- MnSbTi [Pnma, #62], (010) slab, 7.6 Å slab: r²SCAN (remark: doubtful) near-Fermi-level density of states (DOS, window half-width ≈ 0.2 eV) 0.422 states/eV per atom, electron spin polarization in an energy window around E_F -98.29 %, largest on-site spin moment 3.966 μB
- Hf2Cu2Ga [P4/mbm], Li substituting for Ga, 1 in 6: HSE06 (remark: doubtful: it includes the strain energy of another functional's geometry) substitution energy E_sub 1.8 eV
- CuZn6Zr2, (0001) surface slab, film thickness ~11 Å, plane indexed on the ordered lattice, Hg replacing the outermost Zn atoms: N12 near-Fermi-level density of states (DOS, window half-width ≈ 0.2 eV) 0.723 states/eV per atom
- SnO2 [P-3m1]: r²SCAN average electron effective mass 0.29 m_0; vs measured: SnO2 (P42/mnm): electron mass 0.3 m_e (density-of-states)
- Mo5W2 [I4/mmm, #139], (001) slab, 11.0 Å slab: r²SCAN (remark: doubtful) near-Fermi-level density of states (DOS, window half-width ≈ 0.2 eV) 0.812 states/eV per atom
- La6NO5 [C2/m], neutral O vacancy (site 2 of 3), 36-atom cell: r²SCAN near-Fermi-level density of states (DOS, window half-width ≈ 0.4 eV) 0.471 states/eV per atom
- BInIr3 [Pm-3m, #221], neutral V_In center, 40-atom host supercell, chemical potentials taken from the elemental phases: PET-MAD-S 1.6 (machine-learned potential) formation energy E_f 3.0 eV
- LiFeSnPbO6 [R3]: SevenNet-0 (machine-learned potential) Hill shear modulus 48.43 GPa, modulus of elasticity (Hill average) 123.8 GPa, stiffness matrix element C11 181.3 GPa, stiffness matrix element C12 78.86 GPa, stiffness matrix element C13 54.05 GPa, stiffness matrix element C33 122.9 GPa